Crystal	Case	Theory	Remark	Binding energy offset of the hafnium 4f7/2 photoemission peak from the substrate's own peak [eV]
amorphous HfO2 surface at a coverage of 6.7 F atoms per nm²	surface Hf atom (bonded to 7 O, and to F of the adsorbate; 3.7 Å below the adsorbate-free surface's top heavy atom) beside intact adsorbed ClF3, coverage = 0.84/nm2	PBEsol ΔSCF on r²SCAN+rVV10 geometries	its lab check passed, but had no case like this; one small patch, and a learned potential made the glass; the surface is metastable, as it has a lower form; partly dissociated, with a bond stretched by over 18%; at best metastable, as a reacted form is lower; less sure for a transition metal in a compound	0.57